First-principles data

| Compound | Case | Theory | Remark | Result |
|---|---|---|---|---|
| P-6m2 WN(10-10) on P42/mnm IrO2(110) | - | r2SCAN+rVV10 | - | ideal work of separation 1.77 J/m^2; shortest nearest-neighbour distance across the interface 1.95 Å; contact potential -1.02 eV |
| Pd impurity at the Mo site of the MoSi2(110)/Si(001) heterointerface | 2D concentration of 1.12×10¹⁴ atoms per cm² | HSE | another sort of site lies lower; a nearly equal site gives another shift; an idealized interface; the same calculation in r2SCAN failed its lab check | E_rel of the interface interstitial vs. the main interface site -0.71 eV; E_rel (Mo site, MoSi2 atomic layer 2, main interface site = 0) -0.03 eV; substitutional impurity energy on the molybdenum site in the bulk region of MoSi2, referenced to the principal interface site 1.52 eV |
| ceria (110) covered by aluminum (111) | - | r2SCAN+rVV10 | - | interface spacing 1.35 Å |
| AlB2-type yttrium disilicide (10-10) on a zirconium silicate (100) substrate | - | r2SCAN+rVV10 | - | shortest nearest-neighbour distance across the interface 1.83 Å; interface dipole 0.66 eV |